DFT results

When ordered Ta₀.₇₅Nb₀.₂₅Ru₃ (space group Im-3m) is calculated with GGA-PBEsol, the formation energy is -0.17 eV/atom.

We ran r²SCAN on Zr2Ni2GeSb (space group I-42d) and found that its formation energy is -0.77 eV/atom.

When MgY₂S₃ (space group P-3m1) is calculated with r²SCAN (remark: doubtful: it includes the strain energy of another functional's geometry), the formation energy is -2.05 eV/atom.

We ran r²SCAN-L on Ag3Ge (space group P63/mmc) (remark: doubtful: it includes the strain energy of another functional's geometry) and found that its formation energy is 0.15 eV/atom.

When Y₂Au (space group Pnma) is calculated with GGA-PBEsol, the formation energy is -0.67 eV/atom.

When ScHfIrCu (space group F-43m) is calculated with GGA-PBEsol, the formation energy is -0.62 eV/atom.

We ran r²SCAN+D4 on ordered Cs₀.₄Li₀.₆I (space group C2/m) (remark: doubtful: it includes the strain energy of another functional's geometry) and found that its formation energy is -1.72 eV/atom.

When lithium superoxide (LiO₂) (space group Pbca) is calculated with LDA (remark: doubtful: it includes the strain energy of another functional's geometry), the formation energy is -1.20 eV/atom.